Nb2NiGe2 (C2/m, No. 12), (100)-oriented surface, 17.1 Å thin film | r2SCAN | density of states within about 0.2 eV of the Fermi energy 0.433 states/eV per atom
NbB4 (C2/m) | PBEsol | Debye temperature (elastic) 993.5 K
Ru5Co2 (R-3m, No. 166), (11-20)-oriented surface, 5.3 Å thin film | PBEsol | specific surface energy 3.02 J m-2
WZnAl2 (I-4m2, No. 119) | vdW-DF3-opt1 | density of states within about 0.4 eV of the Fermi energy 0.175 states/eV per atom
GdCu2In, (110) film, about 9 Å thick, with Lu for the outermost Gd | PBEsol | density of states within about 0.2 eV of the Fermi energy 0.574 states/eV per atom | spin polarisation in the vicinity of the Fermi level -1.59 % | highest spin moment of any atom 6.990 Bohr magnetons
In4GaAl3N8 (Cm, No. 8), neutral indium monovacancy (site 4 of 4), 32 atoms per supercell, pure elements as reference | r2SCAN | formation enthalpy 5.76 eV
Ca2ScRh7P3 (I-4m2) | PBEsol | density of states within about 0.4 eV of the Fermi energy 0.616 states/eV per atom
Sr3SSe2 (Immm) | HSE06 | calculated widest DOS gap near the Fermi level EF 3.214 eV | calculated electronic gap between occupied and empty levels 3.214 eV